Calculated properties

- LiMg2InTe4(010) surface (Pmn21, no. 31): r2SCAN+rVV10 surface energy 0.42 J/m²
- NaBiS2 (sodium bismuth sulfide) (C2/m, no. 12): r2SCAN+rVV10 volume 23.2 Å³ per atom
- In2Ta3HSe6 (P-3c1, no. 165): r2SCAN+rVV10 energy of formation -0.73 eV per atom
- LiCu3ZnSi2S7 (Cc, no. 9): HSE06 hybrid DFT calculated least direct gap 3.06 eV, density 3.51 g/cm³, energy above competing phases 2 meV/atom
- La3RuSbSiO2Br (P4/nmm, no. 129): r2SCAN+rVV10 bulk modulus 76 GPa
- PbSc2S4 (Cmcm): r2SCAN meta-GGA bulk modulus 70 GPa
- calcite-type zinc carbonate: HSE06 hybrid DFT calculated least direct gap 6.82 eV, density 4.40 g/cm³, energy above competing phases 21 meV/atom [experimental value: density 4.43 g/cm³ (smithsonite, X-ray density)]
- PaSc5C5 (Cm, no. 8): r2SCAN meta-GGA net moment 0.00 μB per atom
- Ir6Pt2B8IBr2 (P-1, no. 2): r2SCAN meta-GGA density 8.67 g/cm³, energy above competing phases 40 meV/atom, cohesive energy 5.92 eV/atom, states at Fermi level 0.09 per eV per atom
- NiTh2N3 (Immm, no. 71): r2SCAN meta-GGA energy of formation -1.44 eV per atom
- W4(N2)(N3H)(N3)22 (P1, no. 1): HSE06+D3 calculated band gap 0.75 eV
- Sc2Ti3Si4 (P41212): r2SCAN meta-GGA volume 16.4 Å³ per atom
- YAlH6 (R-3m, no. 166): r2SCAN meta-GGA density 3.00 g/cm³, energy above competing phases 36 meV/atom, cohesive energy 3.07 eV/atom
- TaPtAl (Cmcm, no. 63): r2SCAN meta-GGA net moment 0.00 μB per atom
- Be3Al2N4 (P63/mmc): HSE06 hybrid DFT energy of formation -1.18 eV per atom
- MnGaO3 (C2/m): r2SCAN meta-GGA volume 11.0 Å³ per atom